First-principles data

* Ru (elemental ruthenium) (P63/mmc), zirconium on a ruthenium site at a coherent twin boundary (CTB) on (10-11): RPBE on r2SCAN geometries (remark: not checked against measurements; the reference site may not be converged) segregation energy E_seg at the fault-plane site with the smaller atomic volume, negative if segregation is favourable 0.287 eV, ΔE_seg (most favorable site near the fault, negative = segregation favored) -0.554 eV
* GaP (gallium monophosphide) (F-43m), magnesium on a gallium site at an antiphase domain boundary lying on (110), translated along the interface relative to the ideal geometry, total charge -1: PBEsol on rescaled r2SCAN geometries (VASP) (remark: not checked against measurements; the reference site may not be converged) E_seg at the site nearest the fault plane, negative for binding 0.532 eV, ΔE_seg (most favorable site near the fault, negative = segregation favored) -0.145 eV
* Ag (metallic silver) (Fm-3m), oxygen interstitial at an intrinsic-type stacking fault with (111) fault plane: RPBE on rescaled r2SCAN geometries (VASP) (remark: not checked against measurements) E_seg at the most favorable fault site, negative for attraction to the fault -0.142 eV
* Sn_Ni in δ-Ni2Si(100) (Ni-terminated, 0.7 Å below the surface), b < a < c setting, Sn relaxes off-site: BEEF-vdW on rescaled rev-vdW-DF2 geometries (remark: the same calculation in rev-vdW-DF2 missed its lab check on pure metals; reference state: a host atom moved far off its site) E_seg (vs. equivalent site 3.8 Å deep, negative when this site is preferred) -2.66 eV